crystal & space group & system & method & remark & result \\
\hline
ordered Ga$_{0.125}$Al$_{0.875}$N & Cm, no. 8 & Mg-on-Al substitution, chemically ordered alloy, 2a site, 4 N neighbors, mean bond length 1.90 Å & DFT-HSE06 & - & d$_{NN}$(Mg–N) at q = 0 1.99 Å; off-centre displacement of the Mg atom at charge 0 0.11 Å; d$_{NN}$(Mg–N) at q = -1 2.02 Å; off-centre displacement of the Mg atom at charge -1 0.01 Å \\
indium(III) nitride (InN) & - & Mg interstitial & DFT-HSE06 & - & d$_{NN}$(Mg–N) at q = +2 2.10 Å \\
Al$_{7}$BN$_{8}$ & Cm, no. 8 & Mg interstitial, ordered alloy & DD-RSH-CAM & the guest may have taken a host atom's site; this charge state isn't settled & d$_{NN}$(Mg–N) at q = -1 2.07 Å; d$_{NN}$(Mg–N) at q = -2 2.06 Å \\